r²SCAN+rVV10 predicts that monoclinic HfO2, space group P21/c, with Mg on 3.12% and W on 3.12% of cation sites (zero stress, one Hf30MgWO64 special quasirandom structure (SQS)) has an average transverse effective charge Z*T of Mg of 2.37 e, an average transverse effective charge Z*T of Hf of 5.15 e, an average transverse effective charge Z*T of W of 6.66 e and an average transverse effective charge Z*T of O of -2.55 e.